| Formula | Space group | Case | Functional | Remark | Result |
|---|---|---|---|---|---|
| RuO₂ | P4₂/mnm, No. 136 | (001) surface, slab thickness = 6.2 Å | RPBE | - | density of electronic states g(E) within roughly 0.2 eV on either side of the Fermi level 0.583 states/eV per atom |
| TaS₂ | R3̄m, No. 166 | free-standing 2D crystal, 5-layer-thick film | r²SCAN+rVV10 | - | density of electronic states g(E) within roughly 0.2 eV on either side of the Fermi level 0.458 states/eV per atom |
| ScSn₃ | P6₃/mmc, No. 194 | (0001) surface, slab thickness = 5.6 Å | r2SCAN | doubtful | density of electronic states g(E) within roughly 0.2 eV on either side of the Fermi level 0.501 states/eV per atom |
| YCl | R3̄m, No. 166 | free-standing 2D crystal, layer count 1 | LDA | - | density of electronic states g(E) within roughly 0.2 eV on either side of the Fermi level 1.744 states/eV per atom |
| rock salt ZrC | - | (001) surface, slab thickness = 4.7 Å | rVV10 | - | density of electronic states g(E) within roughly 0.2 eV on either side of the Fermi level 0.108 states/eV per atom |
| B2 CoAl | Pm-3m | - | r2SCAN | - | density of electronic states g(E) within roughly 0.2 eV on either side of the Fermi level 0.380 states/eV per atom; Fermi-surface average of vF 3.128 10⁵ m/s |
| ScNbS₄ | P2/m, No. 10 | free-standing 2D crystal, 3-layer-thick film | PBE+D3(BJ) | - | density of electronic states g(E) within roughly 0.2 eV on either side of the Fermi level 0.119 states/eV per atom |
| CoPdNi | - | (112̄0)-oriented slab, with a thickness of about 8 Å | PW91 | - | density of electronic states g(E) within roughly 0.2 eV on either side of the Fermi level 1.157 states/eV per atom; spin polarization near the Fermi level -74.00 %; maximum spin magnetic moment on a single atom 2.045 μB |
| TaW₂Mo | Cmm2, No. 35 | (010) surface, slab thickness = 6.8 Å | r2SCAN | - | density of electronic states g(E) within roughly 0.2 eV on either side of the Fermi level 0.875 states/eV per atom |
| CrB-type YGe | - | (100) surface, slab thickness = 8.6 Å | PBE | - | density of electronic states g(E) within roughly 0.2 eV on either side of the Fermi level 0.902 states/eV per atom |
| rock salt InAs | Fm3̄m, No. 225 | (001) surface, slab thickness = 8.5 Å | PBE+D3(BJ) | - | density of electronic states g(E) within roughly 0.2 eV on either side of the Fermi level 0.593 states/eV per atom |
| Mo₂ReS₃Se₃ | Cm, No. 8 | - | rev-vdW-DF2 | - | density of electronic states g(E) within roughly 0.2 eV on either side of the Fermi level 0.595 states/eV per atom |